1. [1-10] symmetric tilt boundary Σ11(113) in BCC tungsten: GGA-PBEsol (remark: the same calculation in r2SCAN missed its lab check) grain boundary energy 2.478 J/m²
2. Os2Al3 (I4/mmm), jump of one host Os atom into a neighboring Os vacancy, 3.11 Å jump with fractional vector 0, -1, 0: RPBE + a wind-force scattering model (remark: the same calculation in r2SCAN missed its lab check; its sign is often wrong in transition metals) electron-wind coefficient K, the wind's effective charge times the resistivity (negative if pushed along the electron flow) (current along the jump) -501 μΩ cm
3. a-In–Ga–Zn–O with cation ratio In:Ga:Zn = 10:1:1, Zn atom (bonded to 4 O; 3.38 Å from the defect) at interstitial H (charge -1; as H on metal; nearest metals In at 1.7 Å, In at 2.2 Å, Zn at 2.3 Å, Zn at 3.4 Å and In at 3.5 Å): HSE06 on r2SCAN geometries (remark: such values missed their lab check; a learned potential made the glass; usually not the lowest form at this charge; includes a lasting rearrangement of the glass; the sign means little, as η is near 1) quadrupole coupling C_Q of ⁶⁷Zn 21.3 MHz
4. gas-phase reaction Hf(vinyl)Cl3 → HfHCl3 + C2H2: transition-state theory on ωB97M(2)//PBE0-D3(BJ) (remark: not checked against measurements; the saddle lies below the separated products) log10 of the high-pressure rate constant in s⁻¹ (200 °C) -6.2, log10 of the high-pressure rate constant in s⁻¹ (300 °C) -2.8, log10 of the high-pressure rate constant in s⁻¹ (400 °C) -0.4
5. monoclinic HfO2(-111) hydroxylated to 2.3 bridged and 2.3 terminal OH groups/nm², surface Hf atom (bonded to 6 O, and to N of the adsorbate; 1.7 Å below the adsorbate-free surface's top heavy atom; one of 2 alike) beside intact adsorbed Hf(NMe2)4, coverage 0.76 × 10¹⁴ cm⁻²: HSE06 ΔSCF on r2SCAN+rVV10 geometries (remark: its lab check passed, but had no case like this; its calibration, in a metal, may not carry over; at best metastable, as a reacted form is lower; less sure for a transition metal in a compound) core-level Hf 4f7/2 binding energy (from the vacuum level of the adsorbate-free surface, calibrated to one measured line) 21.28 eV
6. gaseous CCl2Br, name: bromodichloromethyl radical: ωB97M-V without VV10//ωB97X-D3(BJ) (remark: not checked against measurements) mean static electronic polarizability 9.48 Å³
7. amorphous InGaZnO4 of low density (4.75 g/cm³), O atom (neighbours Ga at 1.81 Å (which has 4 O), Ga at 1.86 Å (4 O), In at 2.08 Å (5 O)), defect-free, quenched sample 4, 1 eV broadening, energy scale calibrated to ZnO's measured peak: r2SCAN with half a core hole (remark: not checked against measurements; a learned potential made the glass) peak cross-section of the O K-edge absorption (1st of 3 peaks) 1.18 Mb, peak cross-section of the O K-edge absorption (2nd of 3 peaks) 1.13 Mb, peak cross-section of the O K-edge absorption (3rd of 3 peaks) 0.44 Mb
8. CH2NH* → CHNH* + H* on Rh(111): optB88-vdW//rev-vdW-DF2 (remark: not checked against measurements) reaction energy (each species adsorbed separately) -0.15 eV